Simulation summary

Q: What does PBEsol give for the (101) surface of Ta4FeRh intermetallic in P4/mcc (7.8 Å film)?
A: The density of states within about 0.2 eV of the Fermi level is 1.146 states/eV per atom.